When Ga_Si in TaSi<sub>2</sub>(10-12) (Si termination, depth 0.4 Å) is calculated with RPBE on rescaled rev-vdW-DF2 geometries (remark: the same calculation in rev-vdW-DF2 missed its lab check on pure metals), the substitution energy (Ga taken from gaseous GaH3 minus 3/2 H2, Si returned to solid Si) is -1.07 eV and the segregation energy (from the like site 4.2 Å deep, negative if this site is favored) is -0.48 eV. When As_Ni in NiSi<sub>2</sub>(111) (Si-terminated, site depth 0.7 Å) (As moves off-site on relaxation) is calculated with BEEF-vdW on rescaled rev-vdW-DF2 geometries (remark: the same calculation in rev-vdW-DF2 missed its lab check on pure metals), the substitution energy (As taken from gaseous AsH3 minus 3/2 H2, Ni returned to ferromagnetic solid Ni) is 0.43 eV and the segregation energy (from the like site 3.8 Å deep, negative if this site is favored) is -2.96 eV.